Computed values

HfNiZn11 [P-1], neutral Zn vacancy (next to 1 Hf, 1 Ni and 12 Zn), 26-atom cell / r2SCAN meta-GGA / near-Fermi-level density of states (DOS, window half-width ≈ 0.4 eV): 0.338 states/eV per atom
Ca6Mg2O [Fm-3m], N substituting for O, 1 in 4 / HSE06 hybrid DFT / near-Fermi-level density of states (DOS, window half-width ≈ 0.4 eV): 0.595 states/eV per atom
Zr3Ti2Ir3 [P63/mcm] / HSE06 hybrid DFT / near-Fermi-level density of states (DOS, window half-width ≈ 0.4 eV): 0.772 states/eV per atom
orthorhombic Sr2Au4ZnSi3 [C222], aluminum atom occupying a silicon lattice site (AlSi) (5-fold site), 1 out of 9 / SOGGA11 / near-Fermi-level density of states (DOS, window half-width ≈ 0.4 eV): 0.390 states/eV per atom
tetragonal Hf2NbSb [P4/mmm] / OFR2 / near-Fermi-level density of states (DOS, window half-width ≈ 0.4 eV): 0.656 states/eV per atom
Sc6Se2S3 [C2/m] / DFT-LDA / near-Fermi-level density of states (DOS, window half-width ≈ 0.4 eV): 0.549 states/eV per atom
trigonal InBi4Te7 [P-3m1], tungsten atom occupying a bismuth lattice site (WBi) (site 1 of 2), 25% W substitution / rVV10 / near-Fermi-level density of states (DOS, window half-width ≈ 0.4 eV): 0.508 states/eV per atom
NbRh2Al [P4/mmm], neutral Rh-on-Al antisite, 32-atom cell / TASK / near-Fermi-level density of states (DOS, window half-width ≈ 0.4 eV): 0.609 states/eV per atom
tetragonal Sr2Ni4SnAs3 [P-4m2], bismuth atom occupying a tin lattice site (BiSn), 1 out of 4 / r2SCAN-L / near-Fermi-level density of states (DOS, window half-width ≈ 0.4 eV): 0.643 states/eV per atom
InB4Sb5 [Cm] / r2SCAN meta-GGA / near-Fermi-level density of states (DOS, window half-width ≈ 0.4 eV): 0.090 states/eV per atom
hexagonal NbSe2 [P63/mmc], sulfur atom occupying a selenium lattice site (SSe) (site 2 of 2), 1 out of 32 / GFN1-xTB (tight binding) (remark: doubtful: it relaxed to a cell whose proportions differ from the given one's by over 8%) / near-Fermi-level density of states (DOS, window half-width ≈ 0.4 eV): 0.983 states/eV per atom
monoclinic Y6Te3Se2 [C2/m], sulfur atom occupying a selenium lattice site (SSe), 1 out of 6 / HSE06 hybrid DFT / near-Fermi-level density of states (DOS, window half-width ≈ 0.4 eV): 0.470 states/eV per atom
HfTi3Mo4C8 [P2/m] / r2SCAN+SOC / near-Fermi-level density of states (DOS, window half-width ≈ 0.4 eV): 0.321 states/eV per atom
rhombohedral TiNb2Mo4Al [R-3m], neutral aluminum-on-niobium antisite defect (AlNb), cell size N_atoms = 32 / MS1 / near-Fermi-level density of states (DOS, window half-width ≈ 0.4 eV): 0.921 states/eV per atom
Mg2VO4 [Fd-3m], Nb substituting for Mg, 1 in 8 / mBEEF / near-Fermi-level density of states (DOS, window half-width ≈ 0.4 eV): 0.298 states/eV per atom / spin polarization around the Fermi energy: 99.95 % / total spin magnetic moment of the cell: 7 Bohr magnetons / maximum local spin moment: 1.716 Bohr magnetons
trigonal NbMo2CrN4 [P3m1], antimony atom occupying a niobium lattice site (SbNb), 1 out of 4 / DFT-LDA / near-Fermi-level density of states (DOS, window half-width ≈ 0.4 eV): 0.459 states/eV per atom
Sr6AgCu [P-31c], Pt substituting for Ag, 1 in 4 / DFT (PBEsol) / near-Fermi-level density of states (DOS, window half-width ≈ 0.4 eV): 0.885 states/eV per atom
tetragonal CaTaGe [P4/nmm], neutral carbon interstitial defect (C_i), cell size N_atoms = 24 / optB88-vdW / near-Fermi-level density of states (DOS, window half-width ≈ 0.4 eV): 0.300 states/eV per atom
monoclinic PdNi3N [C2/m] / r2SCAN meta-GGA / near-Fermi-level density of states (DOS, window half-width ≈ 0.4 eV): 1.155 states/eV per atom
tetragonal MgPt6Bi [P4/mmm], neutral magnesium vacancy (VMg), cell size N_atoms = 32 / BEEF-vdW / near-Fermi-level density of states (DOS, window half-width ≈ 0.4 eV): 0.613 states/eV per atom
trigonal AgZnIn [P3m1] / HISS / near-Fermi-level density of states (DOS, window half-width ≈ 0.4 eV): 0.267 states/eV per atom
Ca2RuPt3Si4 [P-4m2] / AM05 / near-Fermi-level density of states (DOS, window half-width ≈ 0.4 eV): 0.383 states/eV per atom
rhombohedral Hf4VC5 [R-3m] / rev-vdW-DF2 / near-Fermi-level density of states (DOS, window half-width ≈ 0.4 eV): 0.265 states/eV per atom
monoclinic Sc6AsS5 [C2/m] / rev-vdW-DF2 / near-Fermi-level density of states (DOS, window half-width ≈ 0.4 eV): 0.503 states/eV per atom
Mg2RhGa [P63/mmc], neutral Rh interstitial, 32-atom cell / r2SCAN+SOC / near-Fermi-level density of states (DOS, window half-width ≈ 0.4 eV): 0.400 states/eV per atom
tetragonal Ba2AgGa4Ge3 [P-4m2], neutral interstitial gallium (Ga_i), cell size N_atoms = 30 / HSE06 hybrid DFT / near-Fermi-level density of states (DOS, window half-width ≈ 0.4 eV): 0.269 states/eV per atom
monoclinic Ca3YHf2As6 [C2/m] / DFT (PBEsol) / near-Fermi-level density of states (DOS, window half-width ≈ 0.4 eV): 0.286 states/eV per atom
La2BiO2 [I4/mmm] / r2SCAN+SOC / near-Fermi-level density of states (DOS, window half-width ≈ 0.4 eV): 0.176 states/eV per atom
rhombohedral La2Pd6B [R-3m] / HSE06 hybrid DFT / near-Fermi-level density of states (DOS, window half-width ≈ 0.4 eV): 0.231 states/eV per atom
tetragonal Ca3YPt4 [I4/mmm], neutral yttrium-on-calcium antisite defect (YCa) (8-fold site), cell size N_atoms = 32 / DFT (PBEsol) (remark: doubtful) / near-Fermi-level density of states (DOS, window half-width ≈ 0.4 eV): 0.326 states/eV per atom
orthorhombic La2AgZn4Ge3 [C222], aluminum atom occupying a germanium lattice site (AlGe) (4-fold site), 1 out of 9 / optB88-vdW / near-Fermi-level density of states (DOS, window half-width ≈ 0.4 eV): 0.331 states/eV per atom
cubic NbV2 [Fd-3m], tungsten atom occupying a niobium lattice site (W_Nb), 1 out of 8 / r2SCAN meta-GGA / near-Fermi-level density of states (DOS, window half-width ≈ 0.4 eV): 1.199 states/eV per atom